{"formula": "cyclo[C(CH2CH3)CH2CH2CH2CH] on the Si termination of IrSi(011) (axis setting b < a < c)", "xc": "rev-vdW-DF2", "shortest C–Si bond length between adsorbate and surface [Å]": 1.94, "d_max(C-C) within the adsorbate [Å]": 1.59}